Computed values

v2-sregTM run on monoclinic Hf2NbS5Te in Cm, uniaxial [100] strain of -0.5% finished: calculated band-gap energy = 0.00 eV
RS-DDH run on triclinic C16H8F6O6S2 in P-1, under 6 GPa finished: calculated band-gap energy = 3.57 eV
r²SCAN run on tetragonal Co2CrNPd in P4/mmm, uniaxial [001] strain of +2.4% finished: calculated band-gap energy = 0.00 eV
HSE06 run on rhombohedral LiNbF6 (lithium hexafluoroniobate) in R-3 finished: calculated band-gap energy = 7.43 eV
HSE06 run on Zr3Ti3Sn2Ga in P-62m finished: calculated band-gap energy = 0.00 eV
HSE06 run on orthorhombic strontium tin oxide in Pnma, shear strain of +1.8% between the [001] and [010] directions finished: calculated band-gap energy = 3.59 eV; vs measured: unstrained SrSnO3 (Pnma): band gap 3.93 eV
MN15-L run on orthorhombic As2FePdSr in F222 finished: calculated band-gap energy = 0.00 eV
PBEsol run on hexagonal AlLaOSi in P63mc, under 5 GPa finished: calculated band-gap energy = 0.45 eV
SCAN run on rhombohedral CaCl6Hf in R-3 finished: calculated band-gap energy = 4.52 eV
PBEsol run on tetragonal Rh2ScTe2Yb in P-4m2, -0.5% biaxial strain parallel to (001) (remark: 4f levels left out) finished: calculated band-gap energy = 0.00 eV
M05-2X run on trigonal Al5As5InN in P3m1 finished: calculated band-gap energy = 2.05 eV
BLYP run on NbRuCu4 in F-43m finished: calculated band-gap energy = 0.00 eV